crystal, space group, system, functional, surface energy [J/m²]
(110)-oriented Mg3Y2 surface, "P4/mmm, No. 123", 7.9 Å film, DFT-PBEsol, 0.97
(010)-oriented LaRu2B2 surface, "Fddd, No. 70", 9.1 Å film, DFT-PBEsol, 2.14